At the ωB97M-V//r2SCAN+rVV10 level, tricarbonyl(1,3-cyclohexadiene)ruthenium adsorbed on a full inhibitor layer of butylphosphonic acid (bound by BuPO3H2 + OH* → PC4H10O3* + H2O; 3.4 per nm²), less one molecule per cell, on OH-terminated amorphous SiO2 (4.1 OH nm⁻²) (1.45 nm² periodic slab model) (remark: not checked against measurements; one patch of a glass that a learned potential made; the slab has a lower form) shows an energy of molecular adsorption, with negative values meaning bound of -0.94 eV.
According to rev-vdW-DF2//r2SCAN+rVV10, diethylzinc adsorbed on OH-terminated amorphous Al2O3 (7.2 OH nm⁻²) (1.11 nm² periodic slab model) (remark: not checked against measurements; one patch of a glass that a learned potential made; the slab has a lower form) has an energy of molecular adsorption, with negative values meaning bound of -0.85 eV.
At the rev-vdW-DF2//r2SCAN+rVV10 level, RuO4 adsorbed on a full inhibitor layer of N,N-dimethylaniline (bound by PhNMe2 → C8H10N* + ½ H2; 1.9 per nm²) on bare ruthenium(0001) (1.57 nm² periodic slab model) (remark: not checked against measurements; its electronic state is in doubt) shows an energy of molecular adsorption, with negative values meaning bound of -2.14 eV.
At the optB88-vdW//r2SCAN+rVV10 level, MoF6 adsorbed on a full inhibitor layer of pyridine (bound by pyridine → C5H4N* + ½ H2; 4.7 per nm²) on bare tungsten(110) (1.48 nm² periodic slab model) (remark: not checked against measurements; the adsorbed precursor is ionized, so this holds only at about one per cell) shows an energy of molecular adsorption, with negative values meaning bound of -2.03 eV.
At the optB88-vdW//r2SCAN+rVV10 level, W(CO)6 adsorbed on NH2/NH-terminated amorphous Si3N4 (4.3 NH2/nm², 4.3 NH/nm²) (1.16 nm² periodic slab model) (remark: not checked against measurements; one patch of a glass that a learned potential made; the slab has a lower form) shows an energy of molecular adsorption, with negative values meaning bound of -0.68 eV.